Simulation summary

- D03 Fe₃Ge, Co dopant on a Fe site (CoFe) (next to 4 Fe and 4 Ge), 1 of 24 replaced: r2SCAN+rVV10 substitution energy E_sub -0.4 eV
- YPdAs (P6₃mc), (112̄0)-oriented surface, slab thickness = 4.3 Å: r²SCAN mean nearest-neighbor separation 2.629 Å, distance between the top and bottom atomic planes of the slab 2.344 Å, shortest interatomic distance 2.530 Å
- RuCo2Ni3Al6 (I4mm), neutral Al vacancy (site 2 of 3), 24-atom cell, from the pure elements: LDA (remark: doubtful: it includes the strain energy of another functional's geometry) E_form 3.2 eV
- Fe₂Ni₅ (C2/c), (110)-oriented surface, slab thickness = 8.0 Å: EAM (force field) surface energy σ 2.0 J m⁻²
- Al5P3As2, (010) film, about 8 Å thick ({110} on the underlying cubic axes), with N for the outermost As: PBEsol conduction band minimum below the vacuum level 4.0 eV
- MgPt₂Ni (I4/mmm), (100)-oriented surface, slab thickness = 7.8 Å: r2SCAN+rVV10 magnetic moment per atom 0.3 μ_B/atom
- SnGeSSe (Pmmn), (100)-oriented surface, slab thickness = 6.0 Å: HSE06 (remark: doubtful) work function φ 4.2 eV
- RaCd₂P₂ (I4/mmm), (101)-oriented surface, slab thickness = 12.2 Å: PBEsol conduction band minimum below the vacuum level 4.0 eV
- CrRh (P4/mmm), Co dopant on a Rh site (CoRh), 1 of 16 replaced: PET-OMat-S (machine-learned potential) substitution energy E_sub 0.4 eV
- TiRh₂Co (C2/m): PBEsol density of states within about 0.4 eV of the Fermi energy 1.103 states/eV per atom, spin polarization P close to the Fermi level -7.12 %, G_VRH 128.3 GPa, E_VRH 328.3 GPa, highest spin magnetic moment among all atomic sites 0.232 μ_B, Voigt-Reuss-Hill Poisson ratio ν_VRH 0.280
- CaPtSi (P2₁3): mBEEF density of states within about 0.4 eV of the Fermi energy 0.282 states/eV per atom
- La₂Pt₄AlSi₃ (C222): GAM density of states within about 0.4 eV of the Fermi energy 0.597 states/eV per atom
- Ge₆Si₅C (Pm), P dopant on a Si site (PSi) (site 2 of 5), 1 of 10 replaced: r²SCAN substitution energy E_sub 0.1 eV
- Hf₂TaNb₃C₆ (P3̄m1), neutral missing Nb atom (VNb) (site 2 of 2), 48 atoms per supercell, pure elements as reference: PET-OMAD-S (machine-learned potential) E_form 5.3 eV
- Cs₂NiCl₅ (I4mm): Hartree-Fock highest spin magnetic moment among all atomic sites 1.743 μ_B
- Bi₂InO₄F (C2/m), (010)-oriented surface, slab thickness = 3.4 Å: r2SCAN+D3(BJ) surface energy σ 0.7 J m⁻²
- Bi₃TeS₂ (P3̄m1), neutral missing Bi atom (VBi) (next to 6 S), 48 atoms per supercell, pure elements as reference: rVV10 (remark: doubtful) E_form 2.8 eV
- NaPt₃O₄ (Pm3̄n), N dopant on an O site (NO), 1 of 16 replaced: vdW-DF-cx (remark: doubtful: it includes the strain energy of another functional's geometry) substitution energy E_sub 2.3 eV
- ZnSbI (Cmcm), nanosheet, 1L nanosheet: rVV10 formation enthalpy -0.4 eV atom⁻¹
- LaAuO (P4/nmm), Ni substituting for Au, 1 in 16: r²SCAN substitution energy E_sub 2.2 eV
- Pt₂Sn₃ (R3̄c), (101̄1)-oriented surface, slab thickness = 5.6 Å: r2SCAN+SOC calculated band gap 0.0 eV
- BaPtBi₃ (Pmn2₁), (010)-oriented surface, slab thickness = 6.5 Å: r2SCAN+D3(BJ) surface energy σ 0.4 J m⁻²
- V2Te (P4/nmm), Br substituting for Te, 1 in 8: r2SCAN+D3(BJ) cell length a 3.207 Å, lattice parameter c 10.35 Å, avg. dopant–NN distance (9 neighbors) 2.884 Å, change in average atomic volume -0.547 %
- Y3Rh (Pnma), (100) surface, 3.5 Å film: r²SCAN density of states within about 0.2 eV of the Fermi energy 1.479 states/eV per atom
- Ag₅Cu₃ (Pmm2): PBEsol formation enthalpy 0.1 eV atom⁻¹
- half-Heusler TiRhSb, (110)-oriented surface, slab thickness = 8.6 Å: LDA (remark: doubtful: it includes the strain energy of another functional's geometry) surface energy σ 1.9 J m⁻²
- Ca₃Au₂AgIn₃ (P6̄2m), (101̄0)-oriented surface, slab thickness = 20.5 Å: r2SCAN+SOC work function φ 3.2 eV
- YLu3S4Te2 (C2): r²SCAN average distance between Lu and its 6 nearest neighbours 2.789 Å, average distance between Y and its 6 nearest neighbours 2.827 Å
- Co₄Ga₃Sn (R3̄m), Si dopant on a Sn site (SiSn), 1 of 4 replaced: r2SCAN+rVV10 (remark: doubtful) M_tot per cell 8.525 μ_B
- CaTi₂WO₈ (C2/m), (100)-oriented surface, slab thickness = 10.5 Å: MGGAC IP 7.3 eV
- BaGaAlS4 (P4/nbm): SCAN+rVV10 formation enthalpy -1.6 eV atom⁻¹
- TiNbSb (I4mm), (100)-oriented surface, slab thickness = 8.8 Å: LDA (remark: doubtful: it includes the strain energy of another functional's geometry) surface energy σ 2.0 J m⁻²